r2SCAN + SOC + Boltzmann transport with a constant relaxation time predicts that Zr5InPb3 (P63/mcm) (r2SCAN structure) (remark: the same calculation in r2SCAN missed its lab check on Hall coefficients for a constant mean free path; so anisotropic that a polycrystal's value can lie far from the mean) has a weak-field ordinary Hall coefficient at 295 K with the magnetic field along the a axis of -2.86 ×10⁻¹⁰ m³/C, an ordinary part of the weak-field Hall coefficient at 295 K for H//c (RH < 0 if electron-like) of 1.08 ×10⁻¹⁰ m³/C and a directionally averaged low-field Hall coefficient R0 at T = 295 K of -1.55 ×10⁻¹⁰ m³/C.
rev-vdW-DF2//r2SCAN+rVV10 gives Co(CO)3(NO)-adsorbed α-quartz SiO2 (0001) surface, 9.7 geminal silanol groups/nm² (intact molecule, surface coverage 0.70 nm^-2) (remark: the same calculation in r2SCAN+rVV10 missed its lab check) an adsorption energy (negative if bound) of -0.37 eV.
HISS predicts that a near-interface Si DB (three Si back bonds) with extra F in SiO2/Si(001) (at a depth of 0.8 Å in the Si from interface 2) (remark: one site in one model; the site was built around H, so may be tight; a lower structure may be missing; not checked against measurements) has an energy required to remove the F atom to a free neutral atom at fixed defect charge 0 of 5.66 eV, a binding energy relative to an isolated F atom with the Fermi level at the Si valence band maximum (positive = bound) of 5.66 eV, a fluorine binding energy referenced to the free atom for a Fermi level in the middle of the silicon band gap (positive when bound) of 5.66 eV and a binding energy referenced to a single F atom in vacuum (n-type limit with EF at the Si CBM, positive for exothermic binding) of 5.41 eV.
r2SCAN+rVV10 gives one Au atom on free-standing monolayer h-BN with a single B vacancy whose 3 rim atoms are replaced by O (at the transition state for passing through) a deformation energy, E_def, of the 2D sheet of 6.50 eV.
r2SCAN+rVV10 gives a rearranged form of amorphous Si3N4 with F and NH, after replacing 1.7 N per nm² by 3 F each (in-plane supercell area: 1.16 nm2) (remark: a rebuilt layer, which a real surface needn't reach; one patch of a glass that a learned potential made) a number of cleaved back bonds in the supercell of 2.
scalar-relativistic r2SCAN gives an isolated K⁰–Mo⁰ atom pair (lowest electronic state identified) an energy separation of the two lowest-lying electronic configurations found at an internuclear distance of 1 Å of 0.46 eV, an energy separation of the two lowest-lying electronic configurations found at an internuclear distance of 1.1 Å of 0.02 eV, an energy separation of the two lowest-lying electronic configurations found at an internuclear distance of 1.2 Å of 0.50 eV, an energy separation of the two lowest-lying electronic configurations found at an internuclear distance of 1.3 Å of 0.53 eV, an energy separation of the two lowest-lying electronic configurations found at an internuclear distance of 1.4 Å of 0.21 eV and an energy separation of the two lowest-lying electronic configurations found at an internuclear distance of 1.5 Å of 0.06 eV.
HSE06 + Boltzmann transport with a constant relaxation time gives Hf2CoP (P21/m) (r2SCAN structure, axes b < a < c) (remark: the same calculation in r2SCAN missed its lab check on Hall coefficients for a constant mean free path) a directionally averaged low-field Hall coefficient R0 at T = 295 K of 0.454 ×10⁻¹⁰ m³/C.
HSE06 predicts that Ge on Zn's site with added H near the interface of amorphous Al2O3 on amorphous InGaZn4O7 (2.3 Å into the amorphous InGaZn4O7 from interface 1) (remark: one site in one model; its depth differs with its charge; not checked against measurements) has a DFT reaction energy of passivation against H2 molecules, EF at mid-gap in amorphous InGaZn4O7 (negative values exothermic) of -0.67 eV.
LAK on r2SCAN geometries predicts that an O atom (bonded to 1 In, 1 Ga and 1 Zn; 3.01 Å from the defect) at interstitial H (charge -1; as H on metal; nearest metals Ga at 1.6 Å, In at 2.7 Å, Zn at 2.8 Å, In at 3.1 Å and Ga at 3.5 Å) in amorphous In-Ga-Zn-O (In:Ga:Zn = 2:2:1) (remark: such values missed their lab check; a learned potential made the glass; usually not the lowest form at this charge; includes a lasting rearrangement of the glass) has a ¹⁷O quadrupole coupling constant (C_Q) of 4.74 MHz.
ωB97X-D3(BJ) gives gaseous Co(CO)2⁻ (singlet, anion of: dicarbonylcobalt) (remark: a ground state's spin is unsure) a distance from the cobalt centre to a ligand carbon atom of 1.780 Å and a C–Co–C angle of 180 degrees.
scalar-relativistic LDA gives an isolated pair of neutral Kr and Hg atoms (lowest electronic state found, relative to the separate atoms) (remark: not checked against measurements) a V(r = 1.4 Å) of 46.75 eV, a V(r = 1.5 Å) of 31.85 eV, a V(r = 1.6 Å) of 21.87 eV, a V(r = 1.8 Å) of 10.56 eV, a V(r = 2 Å) of 5.222 eV and a V(r = 2.2 Å) of 2.601 eV.
LAK on r2SCAN geometries gives an In atom (neighbours O at 2.05, 2.13, 2.14, 2.21, 2.34 and 2.41 Å; nearest metal In at 3.09 Å; 5.46 Å from the defect) at an O vacancy (charge +1; the missing O was bonded to 2 In and 1 Ga; nearest metals Ga at 1.9 Å, In at 2.1 Å, In at 2.7 Å, Ga at 3.5 Å and Ga at 3.5 Å) in a-InGaO (In:Ga = 1:2) (remark: a learned potential made the glass; this form is never the stable one in HSE06) a s-orbital spin population in the atom's PAW sphere of 0.001 electrons, a p spin population ρp inside the atom's PAW sphere of 0.001 electrons and a net spin of d character in the atom's projector augmented-wave sphere of 0.001 electrons.
PBEsol on r2SCAN geometries predicts that As on Se's site at the intrinsic stacking fault on (111) in ZnSe (F-43m) (charge -1) (remark: not checked against measurements) has a dopant segregation energy at the site closest to the fault plane, taken from the side of the polar fault with the lower dopant energy, negative values meaning segregation is favored of 0.024 eV and a minimum segregation energy over sites near the planar fault, for the side of the polar fault on which the defect has the lower energy, negative if bound to the fault of 0.006 eV.
HSE06 gives the In–vacancy complex (In_Hf–V_O) in baddeleyite-type HfO2 (O site type: 3 × Hf at mean 2.08 Å, spin polarization 1 μB at q = 0 and 0 μB at q = -1) (remark: one charge is never the lowest (negative U)) a (0/−) level relative to the valence band maximum of 3.28 eV and a (0/−) level's depth below the conduction band minimum of 2.44 eV.
ωB97M-V//r2SCAN+rVV10 gives the reaction Y(NMe2)2* + F* → Y vacancy + YF(NMe2)2(g) at a top Y atom (originally bonded to 8 F) on YF3(010) surface (in-plane supercell area: 1.66 nm2) (remark: not checked against measurements; a state may be metastable) a desorption energy of the volatile etch product of 6.63 eV.
HSE06 on r2SCAN geometries predicts that GaN (P63mc) at a doping level of 1.2×10²¹ cm⁻³ (2.78% substitution of Ga by Mg) (regularly spaced neutral dopants, constrained to the pristine r2SCAN cell, no SO coupling) (remark: not checked against measurements) has a ratio of free-hole concentration to dopant concentration of 1 and a computed band gap Eg of the undoped host of 3.199 eV.
HSE06 on r2SCAN geometries predicts that an In atom (bonded to 3 O and 1 H; to 4 O without the defect; 1.96 Å from the defect) at an O vacancy holding one H (charge -1; as H on metal; the missing O was bonded to 2 In and 1 Ga; nearest metals Ga at 1.9 Å, In at 2.0 Å, In at 3.1 Å, Zn at 3.1 Å and In at 3.8 Å) in underdense amorphous InGaZnO4 of density 4.75 g/cm³ (remark: such values missed their lab check, which had only other elements; a learned potential made the glass; it may ionize in a larger cell; metals trap two of the electrons, and in HSE06 such forms are almost never as stable as charge +1) has a quadrupole coupling constant C_Q of ¹¹⁵In of 345 MHz.
RPBE//rev-vdW-DF2 predicts that acetylacetonate release SiH3OC(CH3)(CHC(CH3)(O))* → acac* + SiH3* on mixed Ni/Si-terminated NiSi(111) (acac: acetylacetonate) has an ETS relative to the gas-phase reactant of 0.09 eV.
PBEsol gives antipolar orthorhombic (Pbca) ZrO2 with Si on 6.25% of the cation sites (clamped to the polar phase's (111) plane at +1% biaxial strain, in its own lowest orientation, one quasi-random Zr30Si2O64 cell) (remark: not checked against measurements) a computed electronic band gap (counting any defect levels) of 3.4 eV.
DD-PBE0 predicts that H_i defect in amorphous In-Ga-Zn oxide, cation ratio In:Ga:Zn = 3:2:1 (174-atom model no. 4) (remark: a learned potential made the glass; not checked against measurements) has a depth of the (+1/-1) level below the conduction band edge with each charge state at its most stable site and only the hydride counted at -1 of -0.69 eV and an Ec − E(+1/-1), lowest-energy site for each charge state of -0.41 eV.
ωB97X-D3(BJ) (ωB97X-V for some structures) predicts that the ligand-exchange pathway from WOF4 + Zn(C2H5)2 to WO(C2H5)F3 + Zn(C2H5)F in the gas phase has an entropy of activation at 298 K and 1 bar (singlet pathway, from separated reactants) of -182.4 J/(mol K) and a ZPVE term in the enthalpy barrier for the singlet channel with respect to infinitely separated reactants of 1.9 kJ mol⁻¹.
ωB97X-D3(BJ) gives the gas-phase reaction Al(CH3CH(CH3)O)(CH3)2 + Si(NH2)4 → Al(NHSi(NH2)3)(CH3CH(CH3)O)(CH3) + CH4 (second reactant: a molecular model of an amino group; surface modeled: silicon nitride) a r(H–C) for the bond formed in the second product of 1.10 Å and a MBO(H–C) for the new bond in the second product of 1.00.
RPBE on r2SCAN+rVV10 geometries predicts that a shorted capacitor of polar (Pca21) Hf0.5Zr0.5O2 (001) between Mo(110) electrodes (8 cation planes thick, ordered alloy, bcc Mo strained to fit the film, abrupt single-domain model, polarization counted from cubic fluorite, with 1 O added for each outermost cation at its top interface, polarized toward the top interface) (remark: the same calculation in HSE06 missed its lab check) has an n-type SBH (polarization away from the interface) of 1.39 eV, an electron barrier height for polarization directed toward the interface of 1.38 eV, an EF − EV at the interface that the polarisation points away from of 2.76 eV and a Φp (P pointing toward the interface) of 2.77 eV.
r2SCAN+rVV10 predicts that CF3 adsorbate on a distorted, bare cubic TaN(100) slab (intact molecule, surface coverage 0.65 nm^-2) (remark: the thin slab distorts; the surface is metastable, as it has a lower form; at best metastable, as a reacted form is lower in r2SCAN+rVV10; a bond of the surface opens) has an E_def,surf of 1.95 eV, an adsorbate preparation energy of 1.54 eV, an E_int between the deformed adsorbate and surface of -6.06 eV, a ΔEc,nl on adsorption (nonlocal dispersion term) of -0.26 eV, a zero-point energy change upon adsorption (ΔZPE) of 0.03 eV and a maximum adsorbate vibrational wavenumber (harmonic approximation) of 1409 cm^-1.